{"formula": "a-InGaZnO4 at a low density of 4.75 g/cm³", "case": "Zn atom (bonded to 4 O; 3.61 Å from the defect) at an O vacancy (charge +2; the missing O was bonded to 3 In and 1 Ga; nearest metals In at 2.4 Å, In at 2.6 Å, Ga at 2.7 Å, In at 3.0 Å and Zn at 3.6 Å)", "xc": "LAK on r2SCAN geometries", "remark": "such values missed their lab check; a learned potential made the glass; the structure isn't a minimum in HSE06; includes a lasting rearrangement of the glass; the sign means little, as η is near 1", "⁶⁷Zn NQCC (C_Q) [MHz]": 34.4}
{"formula": "OH-terminated amorphous SiO2 (4.1 OH nm⁻²)", "case": "band of the Si-H stretch of SiH3 bonded to O (the higher in wavenumber of 2 such; 2 modes per cell) at the reacting site after the step O-H* + SiH3(NiPr2) → O-SiH3* + HNiPr2, simulation cell of 1.5 nm²", "xc": "PBEsol", "remark": "such values missed their lab check in r2SCAN+rVV10; one small patch, and a learned potential made the glass; the product may have lower forms", "intensity-weighted mean harmonic frequency [1/cm]": 2188}
{"formula": "gas-phase reaction Si(CH3)3(N(CH3)2) + Si(OCH3)(OSiH3)3 → Si(CH3)3(OCH3) + Si(OSiH3)3(N(CH3)2)", "case": "second reactant: a molecular model of a methoxy group; surface modeled: silica", "xc": "ωB97M-V//ωB97X-D3(BJ)", "remark": "not checked against measurements; part of the path wasn't followed, so the barrier may be higher", "activation enthalpy at 298 K relative to the separated reactants on the singlet surface [kJ mol⁻¹]": 55.4}
{"formula": "clean Mo(110)", "case": "inhibitor layer of imidazole (bound by imidazole → C3H3N2* + ½ H2), supercell area of 1.54 nm²", "xc": "rev-vdW-DF2//r2SCAN+rVV10", "remark": "r2SCAN+rVV10 missed its lab check on layers' densities and losses", "areal density at saturation (limit: no sites left, or further molecules bound more than 2.0 eV less strongly than the first) [molecules per nm²]": 5.9}
{"formula": "dissociation step *CH3C(C)CHC(CH3)CO → *CH3C(C)CHCCH3 + *CO on the (0001) facet of Ru", "xc": "rev-vdW-DF2", "breaking C–C bond length in the transition state [Å]": 1.62, "imaginary frequency of the transition state (magnitude, rigid slab) [1/cm]": 133, "net atomic Bader charges summed over the adsorbate in the transition state [e]": -0.91, "ZPE correction to E_a,fwd [eV]": -0.09}
{"formula": "polar orthorhombic (Pca21) HfO2", "case": "monodomain (011) film at a biaxial strain of +1%, Voigt axes set with 1 on the long axis and 3 on the polarization vector counted from the fluorite structure", "xc": "PBEsol", "remark": "not checked against measurements", "elastic tensor component C44 [GPa]": 90, "elastic tensor component C55 [GPa]": 85, "elastic tensor component C66 [GPa]": 128}
{"formula": "TiC", "sg": "#225", "case": "neutral C monovacancy", "xc": "RPBE on r2SCAN geometries", "remark": "not checked against measurements", "formation energy with μ_C = μ_C(diamond) [eV]": 0.50}
{"formula": "bare α-Al2O3(0001)", "case": "F atom (bonded to C; one of 3 alike) of intact adsorbed CF4, coverage 0.73 per nm²", "xc": "HSE06 ΔSCF on r2SCAN+rVV10 geometries", "remark": "its lab check passed, but had no case like this", "F 1s core ionization energy (relative to the vacuum level of the surface with no adsorbate, calibrated using one experimental peak) [eV]": 695.34}
{"formula": "amorphous Ga2O3", "case": "Ga atom (with a share of the trapped electrons; neighbours O at 1.91, 1.93 and 1.95 Å; nearest metal Ga at 2.45 Å; 1.14 Å from the defect) at an O vacancy holding one H (charge -1; as H on metal; the missing O was bonded to 3 Ga; nearest metals Ga at 1.1 Å, Ga at 1.6 Å, Ga at 2.5 Å, Ga at 3.1 Å and Ga at 3.4 Å)", "xc": "LAK on r2SCAN geometries", "remark": "such values missed their lab check; a learned potential made the glass; metals trap two of the electrons, and in HSE06 such forms are almost never as stable as charge +1", "quadrupole interaction constant C_Q of the ⁷¹Ga nucleus [MHz]": -17.1, "asymmetry η_Q of the quadrupole coupling tensor": 0.58}
{"formula": "Sc4Ru7Ge6", "sg": "#229", "case": "cell and coordinates from the r²SCAN meta-GGA", "xc": "r2SCAN + SOC", "ballistic conductance per unit area across the (001) plane [×10¹⁵ S/m²]": 0.258, "ballistic conductance per unit area across the (110) plane [×10¹⁵ S/m²]": 0.263, "ballistic conductance per unit area across the (111) plane [×10¹⁵ S/m²]": 0.265}
{"formula": "bare TiN(100)", "case": "ordered monolayer of the phosphonic acid C10H6F17O3P (R-PO(OH)2 → RPO3H* + ½ H2, R = 1H,1H,2H,2H-perfluorodecyl), 3.2 molecules per nm², 2 per cell", "xc": "r2SCAN+rVV10 on rev-vdW-DF2 geometries", "remark": "this kind of calculation missed its lab check; such changes were mostly too negative", "work function difference (coated minus uncoated) [eV]": 1.74}
{"formula": "bare β-Si3N4(10-10)", "case": "Cl atom (bonded to Si of the surface) of reacted AlMe2Cl (split into CH3Al (on N), CH3 (on Si) and Cl (on Si)), coverage 0.76 per nm²", "xc": "PBEsol ΔSCF on r2SCAN+rVV10 geometries", "remark": "not checked against measurements; other products may be lower", "core-level Cl 2p3/2 binding-energy shift (relative to Cl bonded to Al in gaseous AlMe2Cl) [eV]": 0.26}
{"formula": "dissociation step *Co(CO)3(NO) → *Co(CO)2(NO) + *CO on the (0001) facet of Co", "xc": "RPBE//rev-vdW-DF2", "remark": "a ligand is bound by another atom than usual; it probably has a faster way to split; no saddle, as the path falls straight to the products", "activation energy along the proposed path, from the adsorbed reactant [eV]": 0.57}
{"formula": "Si0.5Ge0.5(100)-(2×1), with one H on each dimer atom", "case": "etch step (*Ge)SiF3 + HF(g) → *GeH + SiF4(g) (HF breaking the last Si-Ge back bond; once the site has reacted with 2 HF), at a site where one Si atom starts bonded to F at 1.58, F at 1.59, F at 1.59, Ge at 2.37 Å, 1.22 nm² cell", "xc": "transition-state theory on r2SCAN+rVV10", "remark": "this method missed its lab check on barriers; one random arrangement of the alloy", "log10 r (r in s⁻¹ per free site) from the gas phase at 1 Torr, 25 °C": -15.0, "log10 r (r in s⁻¹ per free site) from the gas phase at 1 Torr, 250 °C": -7.5, "log10 r (r in s⁻¹ per free site) from the gas phase at 1 Torr, 600 °C": -3.4, "log10 of the unimolecular rate constant in s⁻¹ at 25 °C, adsorbed state to transition state": -9.8, "log10 of the unimolecular rate constant in s⁻¹ at 250 °C, adsorbed state to transition state": -0.6}
{"formula": "amorphous phase of In-Ga-Zn-O with 1:2:1 cation stoichiometry", "case": "Ga atom (bonded to 5 O; 3.80 Å from the defect) at an O vacancy holding one H (charge +1; as H on metal; the missing O was bonded to 1 In, 1 Ga and 1 Zn; nearest metals Ga at 1.8 Å, In at 2.1 Å, Zn at 2.5 Å, Ga at 2.8 Å and Zn at 3.4 Å)", "xc": "r2SCAN", "remark": "such values missed their lab check; a learned potential made the glass", "quadrupole interaction constant C_Q of the ⁷¹Ga nucleus [MHz]": -29.9, "asymmetry η_Q of the quadrupole coupling tensor": 0.49}
{"formula": "bond scission in CH3NH2* yielding CH3NH* + H* on hexagonal MoSi2(10-11) terminated by Si atoms", "xc": "optB88-vdW//rev-vdW-DF2", "remark": "the same calculation in rev-vdW-DF2 missed its lab check", "activation barrier relative to the adsorbed reactant [eV]": 0.92, "transition-state level on the energy profile, with the gas-phase reactant as zero [eV]": -0.34}
{"formula": "CoSi2", "sg": "#225", "case": "fluorite structure, (111)[-1-12] shear, other stress components relaxed", "xc": "RPBE", "true stress in shear at 1.4% strain [GPa]": 0.68, "true stress in shear at 3.5% strain [GPa]": 1.64, "true stress in shear at 7% strain [GPa]": 3.03, "true stress in shear at 10.5% strain [GPa]": 4.14}
{"formula": "elementary step CCCC* → 2C2* on silicon-terminated PtSi(011) (indexed with b < a < c)", "xc": "RPBE//rev-vdW-DF2", "remark": "not checked against measurements", "reaction energy for separately adsorbed reactants and products [eV]": 2.18}